DFT results

monoclinic zirconium oxide (P2_1/c), pair made of an oxygen vacancy defect and fluorine incorporated on the oxygen sublattice, charge 0, spin 1/2, on the O site with 4 Zr at a mean 2.21 Å and the O site with 3 Zr at a mean 2.09 Å, about C1 symmetry, nucleus: Zr with 6 O at 2.04 to 2.31 Å, 3.33 Å from the atom with the most spin / HSE06 hybrid DFT (remark: hardly checked against measurements for such a metal; much of the isotropic part may be the PAW potential's error; the isotropic part is numerically unsure by about 3 MHz; the orbital term is left out, and may be large; the isotropic part lacks core polarization) / ⁹¹Zr principal hyperfine coupling constant of smallest magnitude: 1.99 MHz / intermediate-magnitude principal value of the ⁹¹Zr hyperfine tensor: 6.09 MHz / zirconium-91 principal hyperfine coupling (largest in magnitude): 13.0 MHz
low-density amorphous InGaZnO4 (4.75 g/cm³), Zn atom (bonded to 4 O; 2.66 Å from the defect) at interstitial H (charge -1; as H on metal; nearest metals Ga at 1.6 Å, In at 2.3 Å, Zn at 2.7 Å, Ga at 3.0 Å and Ga at 3.0 Å) / LAK on r2SCAN geometries (remark: such values missed their lab check; a learned potential made the glass; usually not the lowest form at this charge; includes a lasting rearrangement of the glass) / zinc-67 quadrupolar coupling C_Q: -15.1 MHz
c-indium sesquioxide, pair made of an indium vacancy defect and zinc incorporated on the indium sublattice, charge -1, spin 1/2, on the In site with 6 O at a mean 2.18 Å and the In site with 6 O at a mean 2.19 Å, about C1 symmetry, nucleus: In with 6 O at 2.14 to 2.35 Å, 3.21 Å from the atom with the most spin / PBEsol on HSE06 geometries / ¹¹⁵In nuclear quadrupole coupling constant: 165 MHz / net unpaired spin inside the atomic Voronoi polyhedron: -0.002 electrons
separation of gas-phase Mo(N2) into neutral Mo and N2 fragments / PBE0-D3(BJ)//ωB97X-D3(BJ) (remark: not checked against measurements) / dissociation energy at 0 K: 0.02 eV